- aminated m-HfO2(001) with 3.8 bridging NH2/nm² and 3.8 bridging OH/nm², MoCl5 adsorbed, slab cell with a surface area of 1.06 nm²: transition-state theory on r2SCAN+rVV10 (remark: not checked against measurements; the adsorbed molecule has a nearly broken bond; the slab has a lower form) Arrhenius activation energy of molecular desorption (250 °C) 1.85 eV, log10 of the prefactor of molecular desorption in s⁻¹ (250 °C) 18.6, log10 of the rate constant of molecular desorption in s⁻¹ (150 °C) -3.5, log10 of the rate constant of molecular desorption in s⁻¹ (250 °C) 0.8, log10 of the rate constant of molecular desorption in s⁻¹ (350 °C) 3.6, log10 of the rate constant of molecular desorption in s⁻¹ (450 °C) 5.6
- bare W(110), HfCl4 adsorbed on a full inhibitor layer of benzenethiol (bound by PhSH → C6H5S* + ½ H2; 2.0 per nm²), less one molecule per cell,, 1.48 nm² cell: transition-state theory on rev-vdW-DF2//r2SCAN+rVV10 (remark: not checked against measurements; with estimated vibrations) Arrhenius activation energy of molecular desorption (250 °C) 2.78 eV, log10 of the rate constant of molecular desorption in s⁻¹ (150 °C) -14.9, log10 of the rate constant of molecular desorption in s⁻¹ (250 °C) -8.5, log10 of the rate constant of molecular desorption in s⁻¹ (350 °C) -4.2